First-principles data

* Ni4TiHf2Ge4 (space group #71), +1.6% uniaxial strain along [010], other dimensions held: PBEsol average DOS within approximately ±0.4 eV of the Fermi level 0.463 states/eV per atom, elastic strain energy 2.878 meV per atom, uniaxial stress σ (positive in tension) 4.068 GPa
* AgPAsN (space group C2), C2 order with 50% unlike pairs: rMS-RPBEl (remark: doubtful: the cells may differ in a second way, such as a distortion that only some of them made, so their differences needn't come from the stated change) average DOS within approximately ±0.4 eV of the Fermi level 0.231 states/eV per atom
* GaAs (space group Cmcm): PBEsol average DOS within approximately ±0.4 eV of the Fermi level 0.335 states/eV per atom
* fcc cobalt metal, spins parallel: GW (G0W0 from PBEsol) average DOS within approximately ±0.4 eV of the Fermi level 1.077 states/eV per atom, electron spin polarization in an energy window around EF -69.38 %